the (010) HfCoSi3 surface [Cmmm] (10.2 Å film) was studied in BEEF-vdW (remark: doubtful: it includes the strain energy of another functional's geometry), where its surface energy γ equals 2.22 J m⁻².